First-principles data

Task: estimate the r²SCAN ΔSCF on r²SCAN+rVV10 geometries result for a Zn atom (in C2H5Zn; bonded to C, and to 2 O of the surface) of reacted ZnEt2 (split into C2H5Zn (on O) and C2H5 (on In)) on clean surface of InGaZnO4 in the amorphous phase (surface coverage 0.86 nm⁻²) (remark: its lab check passed, but had no case like this; one small patch, and a learned potential made the glass; its calibration, in a metal, may not carry over; other products may be lower).
Answer: Zn 2p3/2 core-electron binding energy (CEBE) from the adsorbate-free substrate's vacuum level on a scale anchored to one measured line 1027.22 eV

Task: estimate the r²SCAN ΔSCF on r²SCAN+rVV10 geometries result for a surface Zn atom (bonded to 3 F and O, and to Cl of the adsorbate; 1.4 Å below the adsorbate-free surface's top heavy atom; Zn-F 1.94 to 2.03 Å, Zn-O 2.09 Å, Zn-adsorbate Cl 2.45 Å) beside reacted HfCl4 (split into Cl3Hf (on F, O and Zn) and Cl (on Zn)) on fluorinated wurtzite ZnO(10-10), with 11.9 F per nm² (surface coverage 0.75 nm⁻²) (remark: its lab check passed, but had no case like this; the surface is metastable, as it has a lower form; its calibration, in a metal, may not carry over; other products may be lower).
Answer: Zn 2p3/2 core-electron binding energy (CEBE) from the adsorbate-free substrate's vacuum level on a scale anchored to one measured line 1028.35 eV